Compound & System & Theory & Remark & Result \\
\hline
hydrogen–nitrogen-vacancy complex in the vicinity of the Si(001)–Si$_3$N$_4$ interface & a-Si$_3$N$_4$ side of interface 1, d = 2.1 Å & r²SCAN & one site in one model; a lower state of another sort isn't counted; includes a wider rearrangement of the stack; the defect moves or rebonds away from this site; not checked against measurements & hydrogen binding energy referenced to the free atom for a Fermi level at the silicon valence band edge (positive when bound) 4.76 eV \\
an O vacancy with added H near the interface of Al2O3 on As-terminated In0.5Ga0.5As(001) & 2.8 Å into the amorphous Al2O3 from interface 1, the upper As-terminated (001) face of In0.5Ga0.5As against Al2O3 & HSE06 & one site in one model; not checked against measurements & energy released on binding a free H atom, with the defect in charge state 0 both before and after 1.50 eV; binding energy with respect to free atomic hydrogen (positive if favorable) for a Fermi level at the In$_{0.5}$Ga$_{0.5}$As valence band edge 2.76 eV; binding energy relative to an isolated H atom with the Fermi level at midgap of In$_{0.5}$Ga$_{0.5}$As (positive = bound) 2.50 eV; BE w.r.t. free H atom (positive = bound, E$_F$ at In$_{0.5}$Ga$_{0.5}$As CB edge) 2.24 eV \\
V_Ga + H near the interface of an amorphous HfO$_2$ film on amorphous InGa$_3$Zn$_2$O$_8$ & a-InGa$_3$Zn$_2$O$_8$ side of interface 1, d = 3.0 Å & HSE06 & one site in one model; the defect moves or rebonds away from this site; includes a wider rearrangement of the stack; the passivant doesn't stay bonded at the defect; an unsure charge correction; not checked against measurements & binding energy of H relative to a free H atom (positive if bound), Fermi level at the VBM of amorphous InGa$_3$Zn$_2$O$_8$ 5.89 eV \\
Ge replacing Ga, plus added H, near the interface of an amorphous HfO$_2$ layer on amorphous InGaZnO$_4$ & a-InGaZnO$_4$ side of interface 1, d = 2.9 Å & r²SCAN & one site in one model; includes a wider rearrangement of the stack; not checked against measurements & energy released on binding a free H atom, with the defect in charge state +1 both before and after 2.05 eV \\
Si on Ga's site with added H near the interface of Si3N4 on the polar faces of GaN & distance from interface 1 5.9 Å, within GaN, (0001) Ga-face in contact with Si$_3$N$_4$ & HSE06 & one site in one model; not checked against measurements & BE w.r.t. free H atom (positive = bound, E$_F$ at GaN CB edge) 1.14 eV \\
Al on Si's site with added H near the interface of nitrided SiO2 on the polar faces of 4H-SiC & 0.5 Å into 4H-SiC from interface 1, Si face (0001) of 4H-SiC against nitrided SiO$_2$ & r²SCAN & one site in one model; not checked against measurements & energy released on binding a free H atom, with the defect in charge state -1 both before and after 2.05 eV; BE w.r.t. free H atom (positive = bound, E$_F$ at 4H-SiC CB edge) 3.31 eV \\
N replacing O, plus added H, near the interface of an amorphous HfO$_2$ layer on amorphous InGaZn$_4$O$_7$ & a-InGaZn$_4$O$_7$ side of interface 1, d = 0.5 Å & HSE06 & one site in one model; the defect moves or rebonds away from this site; the passivant doesn't stay bonded at the defect; a nearby site is lower; a lower state of another sort isn't counted; includes a wider rearrangement of the stack; its depth differs with its charge; not checked against measurements & energy released on binding a free H atom, with the defect in charge state +4 both before and after 3.63 eV \\
V_O–H pair near the monoclinic HfO$_2$(001)/amorphous SiO$_2$ heterointerface & distance to interface 1 = 2.5 Å, in m-HfO$_2$ & HISS & one site in one model; includes a wider rearrangement of the stack; not checked against measurements & energy released on binding a free H atom, with the defect in charge state -1 both before and after 3.12 eV; binding energy (positive if bound) relative to a free H atom (Fermi level at the CBM of monoclinic HfO2) 2.89 eV \\
missing O atom with H added, near the boundary of amorphous SiO$_2$ on amorphous InGaZnO$_4$ & a-SiO$_2$ side of interface 1, d = 5.6 Å & HSE06 & one site in one model; a lower state of another sort isn't counted; not checked against measurements & binding energy with respect to atomic H (positive = exothermic binding) at E$_F$ = E$_C$ of amorphous InGaZnO$_4$ 3.44 eV \\
Mg on Ga's site with added H near the interface of Al2O3 on GaN(0001) & 0.6 Å into the GaN from interface 1, the Ga face, (0001), of GaN against Al2O3 & r²SCAN & one site in one model; not checked against measurements & binding energy with respect to free atomic hydrogen (positive if favorable) for a Fermi level at the GaN valence band edge 4.04 eV; binding energy relative to an isolated H atom with the Fermi level at midgap of GaN (positive = bound) 2.86 eV; BE w.r.t. free H atom (positive = bound, E$_F$ at GaN CB edge) 1.67 eV \\
O dangling bond (backed by one Hf) with added H near the interface of amorphous HfO2 on monolayer MoS2 & a-HfO$_2$ side of interface 1, d = 2.0 Å & r2SCAN+rVV10 & one site in one model; a lower structure may be missing; not checked against measurements & energy released on binding a free H atom, with the defect in charge state 0 both before and after 5.06 eV; binding energy of H relative to the free atom (positive = bound), Fermi energy at the valence band edge of monolayer MoS$_2$ 4.78 eV; binding energy (positive if bound) relative to a free H atom, Fermi level at mid-gap of monolayer MoS$_2$ 4.77 eV; energy released on binding a free H atom, Fermi level at the conduction band minimum of monolayer MoS$_2$ 3.90 eV \\
N dangling bond (backed by two Si) with added H near the interface of Si$_3$N$_4$ on the polar faces of Al$_{0.25}$Ga$_{0.75}$N & Al$_{0.25}$Ga$_{0.75}$N(000$\bar{1}$)/a-Si$_3$N$_4$, N face, interface 2, distance 4.6 Å into a-Si$_3$N$_4$ & r²SCAN & one site in one model; a lower structure may be missing; not checked against measurements & energy released on binding a free H atom, with the defect in charge state 0 both before and after 4.65 eV; binding energy with respect to free atomic hydrogen (positive if favorable) for a Fermi level at the Al$_{0.25}$Ga$_{0.75}$N valence band edge 4.65 eV; binding energy relative to an isolated H atom with the Fermi level at midgap of Al$_{0.25}$Ga$_{0.75}$N (positive = bound) 4.27 eV; BE w.r.t. free H atom (positive = bound, E$_F$ at Al$_{0.25}$Ga$_{0.75}$N CB edge) 2.82 eV \\